ZnSc2O4 [Fd-3m, cubic]
functional: DD-r2SCANH with spin-orbit coupling
computed band gap: 5.95 eV

NbN [Fm-3m, cubic], (1 0 0) facet
functional: r2SCAN+rVV10
vacuum work function: 3.09 eV
experiment: NbN (Fm-3m): work function 4.72 eV (MOCVD film, few at.% C and O)

Pd3Sb [Fm-3m, cubic]
functional: DFT (r2SCAN)
computed band gap: 0.00 eV

YbPd [Pm-3m, cubic]
functional: r2SCAN+rVV10
absolute value of the spin polarization at EF: 1 %

orthorhombic InS [Pnnm]
functional: r2SCAN+rVV10
D_calc: 5.15 g/cm^3
energy above the lowest-energy combination of other phases: -35 meV per atom
atomization energy per atom: 3.57 eV per atom
experiment: density 5.18 g/cm³

MgPd2In2Sn [R3m, rhombohedral]
functional: DFT (LDA)
net spin moment: 0.00 μB per atom

LiBaPt [Pnma, orthorhombic], (1 0 2) facet
functional: DFT (r2SCAN)
γ_surf: 0.55 J m-2

PaReO6 [Fd-3m, cubic]
functional: DFT (r2SCAN)
heat of formation: -2.58 eV per atom